Calculated properties

| Compound | Case | Theory | Result |
|---|---|---|---|
| lutetium-doped wurtzite Al0.83Sc0.17N (2.08% of cation sites) | stress-free, one quasi-random Al39Sc8LuN48 cell, uniform polarization reversal through the layered hexagonal structure | r2SCAN+rVV10 | V/N_cation at the transition state 21.02 Å3; ratio of lattice constants c/a at the transition state 1.294; calculated bandgap energy (at the transition state) 2.64 eV |
| polar o-HfO2 with 3.12% of the cations replaced by Ca and 1.56% of the O sites left vacant as compensation | clamped to the polar phase's (001) plane at -2% biaxial strain, in its own lowest orientation, one quasi-random Hf31CaO63 cell | r2SCAN+rVV10 | V/N_cation 33.18 Å3; σ_∥ (mean in-plane stress, tensile positive) -1.1 GPa |
| lutetium-doped wurtzite Al0.83Sc0.17N (12.5% of cation sites) | stress-free, one quasi-random Al34Sc8Lu6N48 cell, uniform polarization reversal through the layered hexagonal structure | r2SCAN+rVV10 | V/N_cation at the transition state 22.15 Å3; ratio of lattice constants c/a at the transition state 1.280; calculated bandgap energy (at the transition state) 2.19 eV |
| polar orthorhombic (Pca21) HfO2 with Ba on 3.12% of the cation sites and compensating vacancies on 1.56% of the O sites | (001) film at +2% biaxial strain, one quasi-random Hf31BaO63 cell, uniform polarization reversal with the polar and spacer layers swapping roles | r2SCAN+rVV10 | V/N_cation at the transition state 34.62 Å3; calculated bandgap energy (at the transition state) 4.39 eV |